According to LDA, AlNaSi (P4/nmm) has a lowest optical phonon at the zone centre (negative if imaginary) of 114.5 cm⁻¹.